Formula  Space group  System  Method  Remark  Result
Sc4AsS4  I4/m  -  MS1  doubtful: it includes the strain energy of another functional's geometry  E_form -1.86 eV per atom
InAlAgLiS4  I-4  +1.5% shear strain between [001] and [100]  evGW0@r²SCAN  -  calculated band-gap energy 3.41 eV
Cd3Sn4GeO8  Pm  at 3 GPa  rev-vdW-DF2  doubtful: a label or description may not fit the structure that was computed  average first-shell bond length around the Cd site 2.261 Å
Al2PAs  R3m  -1.6% biaxial strain in the (10-10) plane  DSH  -  calculated band-gap energy 2.05 eV
Pd5Cd  C2/m  -  HSE06  -  calculated band-gap energy 0.00 eV
AlSc2Si2  Immm  -  MACE-MPA-0 (machine-learned potential)  -  E_form -0.68 eV per atom
Mn3CaSiGe3O12  R-3  -  HSE06  not the ground state  E_form -2.02 eV per atom
Ti2TaBa3O9  P-3m1  -  PBEsol+U  -  N(E) within ~0.4 eV of EF 0.213 states/eV per atom
AgAl4  R-3m  -3.6% uniaxial strain along [1-100], other dimensions held  LDA  -  N(E) within ~0.2 eV of EF 0.300 states/eV per atom
C4Br6  C2/m  -  rVV10  -  E_form 0.20 eV per atom
Mg2Cd3SSe4  Imm2  -  r²SCAN  -  bulk modulus B 53 GPa
CuZnO2  P3m1  -  SevenNet-l3i5 (machine-learned potential)  -  average volume per atom 12.1 Å³/atom
LiLaTi2O6  Amm2  -  r²SCANh  -  calculated direct gap Eg,dir 4.024 eV
alpha-cristobalite GeO2  P41212  -0.8% uniaxial strain along [110]  LDA  -  hole conductivity effective mass (directional harmonic mean) 2.279 mₑ; E_strain 0.103 meV/atom; uniaxial stress σ (positive in tension) -0.298 GPa
PbPt7  Fm-3m  -2% biaxial strain in the (110) plane  PBEsol  -  calculated band-gap energy 0.00 eV
CuPd5  P-62m  -  HSE06  -  calculated band-gap energy 0.00 eV